Simulation summary

r2SCAN predicts that Ti2TaAl (space group Cmcm) (remark: metallic, and in good metals electrons carry most of the heat) has a Pugh ratio (K/G) of 2.09, a longitudinal sound velocity of 5.55 km/s, a transverse sound velocity of 3.00 km/s, a Debye velocity of 3.35 km/s, a Θ_D of 390 K and a κ_ph,min of 0.98 W/(m·K). r2SCAN gives In2Pt2RhY3Zn (space group Amm2, #38) (remark: metallic, and in good metals electrons carry most of the heat) a Pugh ratio (K/G) of 3.18, a longitudinal sound velocity of 4.05 km/s, a transverse sound velocity of 1.90 km/s, a Debye velocity of 2.14 km/s, a Θ_D of 232 K and a κ_ph,min of 0.58 W/(m·K). r2SCAN predicts that BaPd3 (space group R-3m) (remark: metallic, and in good metals electrons carry most of the heat) has a Pugh ratio (K/G) of 3.14, a longitudinal sound velocity of 3.78 km/s, a transverse sound velocity of 1.79 km/s, a Debye velocity of 2.01 km/s, a Θ_D of 219 K and a κ_ph,min of 0.55 W/(m·K). r2SCAN predicts that Mn9ScTi2 (space group R-3m, #166) (remark: metallic, and in good metals electrons carry most of the heat) has a Pugh ratio (K/G) of 0.92, a longitudinal sound velocity of 5.35 km/s, a transverse sound velocity of 3.56 km/s, a Debye velocity of 3.90 km/s, a Θ_D of 470 K and a κ_ph,min of 1.1 W/(m·K). r2SCAN predicts that Li14P2O3N6 (space group P-3) has a Pugh ratio (K/G) of 1.19, a longitudinal sound velocity of 9.23 km/s, a transverse sound velocity of 5.81 km/s, a Debye velocity of 6.39 km/s, a Θ_D of 924 K and a κ_ph,min of 2.7 W/(m·K). r²SCAN+U predicts that CrWO3 (space group P21/c) has a Pugh ratio (K/G) of 2.45, a longitudinal sound velocity of 5.69 km/s, a transverse sound velocity of 2.92 km/s, a Debye velocity of 3.27 km/s, a Θ_D of 435 K and a κ_ph,min of 1.3 W/(m·K). r2SCAN predicts that MnRh6V (space group P4/mmm, #123) (remark: metallic, and in good metals electrons carry most of the heat) has a Pugh ratio (K/G) of 1.76, a longitudinal sound velocity of 6.24 km/s, a transverse sound velocity of 3.55 km/s, a Debye velocity of 3.95 km/s, a Θ_D of 492 K and a κ_ph,min of 1.3 W/(m·K). r²SCAN+U predicts that LTT La2NiO4 has a Pugh ratio (K/G) of 2.50, a longitudinal sound velocity of 5.49 km/s, a transverse sound velocity of 2.81 km/s, a Debye velocity of 3.14 km/s, a Θ_D of 391 K and a κ_ph,min of 1.1 W/(m·K). r2SCAN gives Ho2Al3Si2 (space group C2/m) (remark: metallic, and in good metals electrons carry most of the heat) a Pugh ratio (K/G) of 1.30, a longitudinal sound velocity of 5.70 km/s, a transverse sound velocity of 3.51 km/s, a Debye velocity of 3.87 km/s, a Θ_D of 435 K and a κ_ph,min of 1.0 W/(m·K). r2SCAN predicts that Pd2SnY2 (space group Immm, #71) (remark: metallic, and in good metals electrons carry most of the heat) has a Pugh ratio (K/G) of 3.27, a longitudinal sound velocity of 4.26 km/s, a transverse sound velocity of 1.98 km/s, a Debye velocity of 2.23 km/s, a Θ_D of 237 K and a κ_ph,min of 0.58 W/(m·K). r2SCAN predicts that gamma-Ca2O4Si (space group Pnma, #62) has a Pugh ratio (K/G) of 1.87, a longitudinal sound velocity of 7.53 km/s, a transverse sound velocity of 4.21 km/s, a Debye velocity of 4.69 km/s, a Θ_D of 583 K and a κ_ph,min of 1.6 W/(m·K). r²SCAN+rVV10 gives AlBa3ClS4 (space group Pnma, #62) a Pugh ratio (K/G) of 2.01, a longitudinal sound velocity of 4.35 km/s, a transverse sound velocity of 2.38 km/s, a Debye velocity of 2.66 km/s, a Θ_D of 262 K and a κ_ph,min of 0.56 W/(m·K). r2SCAN gives Pd5Pt5V2 (space group C2/m, #12) (remark: metallic, and in good metals electrons carry most of the heat) a Pugh ratio (K/G) of 2.57, a longitudinal sound velocity of 4.65 km/s, a transverse sound velocity of 2.35 km/s, a Debye velocity of 2.64 km/s, a Θ_D of 320 K and a κ_ph,min of 0.87 W/(m·K). r²SCAN+rVV10 gives C12H28Br12Cu6N4Pb (space group R-3) a Pugh ratio (K/G) of 2.85, a longitudinal sound velocity of 3.05 km/s, a transverse sound velocity of 1.49 km/s, a Debye velocity of 1.68 km/s, a Θ_D of 213 K and a κ_ph,min of 0.61 W/(m·K). r2SCAN gives Ca6S8Y (space group Fm-3m, #225) (remark: metallic, and in good metals electrons carry most of the heat) a Pugh ratio (K/G) of 1.88, a longitudinal sound velocity of 5.82 km/s, a transverse sound velocity of 3.25 km/s, a Debye velocity of 3.61 km/s, a Θ_D of 371 K and a κ_ph,min of 0.81 W/(m·K). r2SCAN predicts that O6RhSrY2 (space group P21/c, #14) has a Pugh ratio (K/G) of 2.15, a longitudinal sound velocity of 5.89 km/s, a transverse sound velocity of 3.16 km/s, a Debye velocity of 3.53 km/s, a Θ_D of 439 K and a κ_ph,min of 1.2 W/(m·K). r²SCAN+rVV10 gives Sc3Te3Se (space group I4132) (remark: metallic, and in good metals electrons carry most of the heat) a Pugh ratio (K/G) of 1.43, a longitudinal sound velocity of 4.35 km/s, a transverse sound velocity of 2.61 km/s, a Debye velocity of 2.89 km/s, a Θ_D of 289 K and a κ_ph,min of 0.60 W/(m·K). r2SCAN predicts that Au3GeY4 (space group Pmm2, #25) (remark: metallic, and in good metals electrons carry most of the heat) has a Pugh ratio (K/G) of 2.88, a longitudinal sound velocity of 3.81 km/s, a transverse sound velocity of 1.85 km/s, a Debye velocity of 2.08 km/s, a Θ_D of 216 K and a κ_ph,min of 0.51 W/(m·K). r2SCAN gives Ag2AlY4Zn (space group R-3m, #166) (remark: metallic, and in good metals electrons carry most of the heat) a Pugh ratio (K/G) of 2.29, a longitudinal sound velocity of 4.33 km/s, a transverse sound velocity of 2.27 km/s, a Debye velocity of 2.54 km/s, a Θ_D of 264 K and a κ_ph,min of 0.60 W/(m·K). r2SCAN gives zircon-type CaCrO4 a Pugh ratio (K/G) of 2.55, a longitudinal sound velocity of 6.18 km/s, a transverse sound velocity of 3.14 km/s, a Debye velocity of 3.52 km/s, a Θ_D of 438 K and a κ_ph,min of 1.2 W/(m·K). r2SCAN gives CoNi (space group C2, #5) (remark: metallic, and in good metals electrons carry most of the heat) a Pugh ratio (K/G) of 2.46, a longitudinal sound velocity of 6.10 km/s, a transverse sound velocity of 3.13 km/s, a Debye velocity of 3.51 km/s, a Θ_D of 476 K and a κ_ph,min of 1.4 W/(m·K). r²SCAN+U predicts that YCu3Co4O12 (space group Im-3) has a Pugh ratio (K/G) of 1.82, a longitudinal sound velocity of 8.10 km/s, a transverse sound velocity of 4.56 km/s, a Debye velocity of 5.07 km/s, a Θ_D of 729 K and a κ_ph,min of 2.2 W/(m·K). r2SCAN predicts that CaZn3Si (space group Imma) (remark: metallic, and in good metals electrons carry most of the heat) has a Pugh ratio (K/G) of 1.71, a longitudinal sound velocity of 5.03 km/s, a transverse sound velocity of 2.89 km/s, a Debye velocity of 3.21 km/s, a Θ_D of 363 K and a κ_ph,min of 0.87 W/(m·K). r2SCAN gives MoPt3Zn2 (space group P4/mmm, #123) (remark: metallic, and in good metals electrons carry most of the heat) a Pugh ratio (K/G) of 2.37, a longitudinal sound velocity of 4.72 km/s, a transverse sound velocity of 2.45 km/s, a Debye velocity of 2.74 km/s, a Θ_D of 335 K and a κ_ph,min of 0.90 W/(m·K). r²SCAN+rVV10 predicts that AgNSr3 (space group Pm-3m, #221) (remark: metallic, and in good metals electrons carry most of the heat) has a Pugh ratio (K/G) of 1.78, a longitudinal sound velocity of 4.02 km/s, a transverse sound velocity of 2.28 km/s, a Debye velocity of 2.53 km/s, a Θ_D of 248 K and a κ_ph,min of 0.52 W/(m·K). r2SCAN gives Cu3FeSe4 (space group P-43m) (remark: metallic, and in good metals electrons carry most of the heat) a Pugh ratio (K/G) of 1.92, a longitudinal sound velocity of 3.28 km/s, a transverse sound velocity of 1.82 km/s, a Debye velocity of 2.02 km/s, a Θ_D of 218 K and a κ_ph,min of 0.50 W/(m·K). r2SCAN gives ClH3Li4O3 (space group P21/m, #11) a Pugh ratio (K/G) of 2.04, a longitudinal sound velocity of 5.03 km/s, a transverse sound velocity of 2.74 km/s, a Debye velocity of 3.06 km/s, a Θ_D of 409 K and a κ_ph,min of 1.2 W/(m·K). r2SCAN gives Al2NOTi4 (space group P-3m1, #164) (remark: metallic, and in good metals electrons carry most of the heat) a Pugh ratio (K/G) of 1.44, a longitudinal sound velocity of 8.54 km/s, a transverse sound velocity of 5.13 km/s, a Debye velocity of 5.68 km/s, a Θ_D of 720 K and a κ_ph,min of 1.9 W/(m·K). r2SCAN predicts that In2PtYb (space group Cmcm, #63) (remark: metallic, and in good metals electrons carry most of the heat) has a Pugh ratio (K/G) of 2.58, a longitudinal sound velocity of 3.40 km/s, a transverse sound velocity of 1.72 km/s, a Debye velocity of 1.92 km/s, a Θ_D of 204 K and a κ_ph,min of 0.48 W/(m·K). r2SCAN gives GaS5Sr2Zr (space group Cmc21, #36) (remark: metallic, and in good metals electrons carry most of the heat) a Pugh ratio (K/G) of 1.89, a longitudinal sound velocity of 4.71 km/s, a transverse sound velocity of 2.62 km/s, a Debye velocity of 2.92 km/s, a Θ_D of 305 K and a κ_ph,min of 0.68 W/(m·K). r²SCAN+U predicts that MnO2 (space group I4/m) has a Pugh ratio (K/G) of 2.73, a longitudinal sound velocity of 6.97 km/s, a transverse sound velocity of 3.46 km/s, a Debye velocity of 3.88 km/s, a Θ_D of 515 K and a κ_ph,min of 1.5 W/(m·K). r²SCAN+U gives Fe3O2(PO4)2 (space group P21/c) a Pugh ratio (K/G) of 2.33, a longitudinal sound velocity of 6.83 km/s, a transverse sound velocity of 3.57 km/s, a Debye velocity of 3.99 km/s, a Θ_D of 527 K and a κ_ph,min of 1.5 W/(m·K).